Computed values

Calculations on cubic GaSe [F-43m] with PBE+D3(BJ) yield an enthalpy of formation of -0.18 eV per atom. When GaSe (phase not stated) is measured, the formation enthalpy is -161.2 kJ/mol, or -0.8354 eV/atom. Calculations on rhombohedral Cd2AsCl [R3m] (+2.4% equibiaxial strain in (0001), other strain components zero) with WC yield a computed band gap of 0.00 eV. Calculations on orthorhombic ordered Hf0.75Zr0.25O2 [Pmm2] (+1.6% equibiaxial strain in (100), other strain components zero) with PET-MAD-S 1.6 (machine-learned potential) yield an E_strain of 7.348 meV atom⁻¹ and an avg. in-plane stress (+ = tension) of 6.160 GPa. With PBEsol, we obtain for MoCu5 [R-3c] (-1.5% biaxial strain in the (0001) plane) an electronic density of states near the Fermi level (within about 0.4 eV) of 0.740 states/eV per atom, an E_strain of 6.351 meV atom⁻¹ and an avg. in-plane stress (+ = tension) of -5.955 GPa. Calculations on MgZnF4 [Cmmm] with PBE+D3 yield an enthalpy of formation of -2.88 eV per atom. Calculations on a sheet of ZrTiS2Se2 (+2% uniaxial strain in its plane, at right angles to a shortest lattice vector, other dimensions held) with PBE yield an E_vac − E_VBM of 5.67 eV. With PBEsol, we obtain for tetragonal Ca2TiGeN4 [I-4] (-3% equibiaxial strain in (001), other strain components zero) an avg. in-plane stress (+ = tension) of -11.85 GPa. Calculations on orthorhombic Y2TiO5 [Cmcm] with PBEsol yield a mh* (harmonic average over directions) of 1.535 m_e. With PBEsol, we obtain for CuAu-ordered GaP0.5As0.5 a lowest optical phonon frequency at Γ (imaginary shown as negative) of 85.36 cm^-1. With PBEsol, we obtain for tetragonal La2NiHfO6 [P4/mmm] a unit cell dimension a of 3.988 angstrom, a length of lattice vector c of 7.913 angstrom, a mass density of 8.061 g/cm^3 and a ⟨dNN⟩ of 2.096 angstrom. With PBEsol, we obtain for YAlO3 [Imma] a unit cell dimension a of 5.193 angstrom, a b of 7.409 angstrom, a length of lattice vector c of 5.238 angstrom, a mass density of 5.402 g/cm^3, a ⟨dNN⟩ of 1.955 angstrom and a shortest Al nearest-neighbor distance of 1.881 angstrom. Experimentally, YAlO3 (perovskite, Pnma) has a density of 5.37 g/cm³ (single crystal). Calculations on trigonal ordered W0.5Mo0.5N [P-3m1] (under biaxial strain of -1% in the (0001) plane) with PBE yield an average volume per atom of 10.0 Å³ per atom.